r²SCAN gives Al1 Si2 Sr2 (No. 12) a volume of 26.2 Å³/atom. r²SCAN gives Fe7 Ga2 La3 (No. 166) a largest spin moment within a sphere of 2.79 μB. r²SCAN gives TiPt5As (P4/mmm) an electrons per atom (filled shells, Ti 3d) of 2.7, a band centre from the Fermi level (filled shells, Ti 3d) of -3.60 eV, an electrons per atom (filled shells, Pt 5d) of 8.9, a band centre from the Fermi level (filled shells, Pt 5d) of -4.17 eV, an electrons per atom (filled shells, As 4s) of 1.7 and a band centre from the Fermi level (filled shells, As 4s) of -12.78 eV. r2SCAN+U gives La2CoSnO6 (C2/m) a net magnetic moment of 0.00 μB/atom. r²SCAN gives Ti4In2CN (P-3m1) a reflectance (450 nm) of 48 %, a reflectance (550 nm) of 53 %, a reflectance (633 nm) of 53 % and a reflectance (650 nm) of 54 %. HSE predicts that Ag2 Au1 F1 (No. 160) has a theoretical band gap of 0.00 eV. r2SCAN+U+rVV10 predicts that Br6 Na1 V2 (No. 12) has an absorption of a small sphere in water (400 to 700 nm) of 1.8 μm²/μm³ and an absorption of a small sphere in water (700 to 1350 nm) of 0.42 μm²/μm³. r²SCAN gives Au6 Cu1 (No. 123) an elastic constant (C11) of 149 GPa, an elastic constant (C12) of 145 GPa, an elastic constant (C13) of 119 GPa, an elastic constant (C33) of 166 GPa, an elastic constant (C44) of 35.6 GPa and an elastic constant (C66) of 56.0 GPa. r²SCAN predicts that As2 Ni9 Ta1 (No. 123) has a bulk modulus of 206 GPa. r²SCAN predicts that B2 Nb2 Ru5 Y1 (No. 65) has an elastic constant (C44) of 115 GPa, an elastic constant (C55) of 117 GPa and an elastic constant (C66) of 107 GPa. r2SCAN+rVV10 shifted to the HSE06 gap predicts that Cl9 Cs3 Mg2 Sr1 (No. 164) has an onset of direct absorption at 1 per μm of 6.66 eV, a theoretical onset above band gap of 0.30 eV, an onset of direct absorption at 10 per μm of 7.44 eV, a direct absorption at 589 nm of 0.00 per μm and an efficiency of an ideal solar cell 0.5 μm thick by direct absorption of 0.0 %. r²SCAN gives Pd1 Pt1 Rh1 Zr1 (No. 47) a formation energy of -0.91 eV/atom. r²SCAN gives Ti1 V4 W2 (No. 1) a volume of 14.5 Å³/atom. r2SCAN+U gives Sr2NpZrO6 (C2/m) a mean Bader basin volume (Sr) of 17.2 Å³, a mean Bader basin volume (Np) of 16.1 Å³, a mean Bader basin volume (Zr) of 10.1 Å³ and a mean Bader basin volume (O) of 14.9 Å³. r²SCAN predicts that Ta2Nb4Ga3C3 (C2/c) has a nearest neighbours (Ta–C) of 2.16 Å, a nearest neighbours (Nb–C) of 2.19 Å and a nearest neighbours (Ta–Ga) of 2.81 Å. r2SCAN + SOC predicts that Au6 Mn1 Sn1 (No. 12) has a magnetic anisotropy constant of 0.40 MJ/m³, a magnetic anisotropy energy of 0.36 meV per magnetic atom, a magnetic anisotropy field of 2.7 T, a magnetic hardness parameter of 1.94, a bound on the energy product of 26 kJ/m³ and a spin magnetisation of 0.36 T.